Within HISS, Ga6Ir2CeLa (Amm2) is found to have a calculated band-gap energy of 0.00 eV.

Within DFT (PBEsol), Au3Hf2 (P4/nmm) is found to have a density of states N(E) averaged over approximately E_F ± 0.2 eV of 0.356 states/eV per atom, an isotropic shear modulus μ (Hill approximation) of 63.79 GPa, a VRH-averaged elastic modulus E of 170.0 GPa, a stiffness matrix element C11 of 206.5 GPa, a stiffness matrix element C12 of 162.4 GPa and a stiffness matrix element C13 of 127.8 GPa.

CsLiHfF6 (P312) was studied in r2SCAN meta-GGA, where its m_e* equals 0.60 mₑ.

Within DFT-LDA, Pt2VTa (P4/mmm) is found to have a density of states N(E) averaged over approximately E_F ± 0.4 eV of 0.771 states/eV per atom.

Within DFT-LDA, ordered Ga0.5Al0.5N (R3m) (-1% uniaxial strain along [11-20]) is found to have a calculated minimum direct energy gap of 2.825 eV.

Ga2CuCaSi (Imm2) was studied in AM05 (remark: doubtful: it includes the strain energy of another functional's geometry), where its formation energy per atom equals -0.39 eV atom⁻¹.

Within MS0, IrCsRb2O6 (Fm-3m) is found to have a median of the energy distribution of optical transitions of 2.058 eV.

La3CoSn (Pm-3m) (-0.8% biaxial strain in the (111) plane) was studied in SevenNet-l3i5 (machine-learned potential) (remark: without LO-TO splitting), where its highest optical phonon frequency at Γ equals 152 cm^-1.

Within rVV10, C15 LaCo2 (Fd-3m) is found to have a mean atomic volume of 16.7 Å^3/atom.

Within PET-OMat-S (machine-learned potential), GaLiNa2I4 (I4/mmm) is found to have a K_0 of 16 GPa.

Within PET-MAD-S 1.6+D3(BJ) (machine-learned potential), ordered AuBr0.5I0.5 (P-42_1m) is found to have a lowest zone-center optical phonon frequency (negative if imaginary) of 21.56 cm^-1.

SnSi3 (P-3m1) was studied in DFT (PBEsol), where its volumetric mass density equals 3.622 g/cm³, its mean nearest-neighbour distance equals 2.415 Å, its unit-cell parameter a equals 4.013 Å, its c lattice constant equals 13.35 Å and its avg. NN distance at the Sn site (4 neighbors) equals 2.543 Å.

Within DFT-LDA, ReAlSn (I4mm) (remark: without LO-TO splitting) is found to have a highest optical phonon frequency at Γ of 364 cm^-1.

Within SG4, IrKTe2 (P-3m1) (remark: without LO-TO splitting) is found to have a highest optical phonon frequency at Γ of 188 cm^-1.

Within r2SCAN+rVV10+SOC, SnCaKRbO4 (P2/m) (-3% biaxial strain in the (001) plane) is found to have a strain-induced change in total energy of 19.46 meV per atom and a mean in-plane normal stress in the tension-positive convention of -7.213 GPa.

Within HSE06 hybrid DFT, ordered NbAs0.125P0.875 (Cmm2) (+0.8% biaxial strain in the (010) plane) is found to have a calculated band-gap energy of 0.00 eV.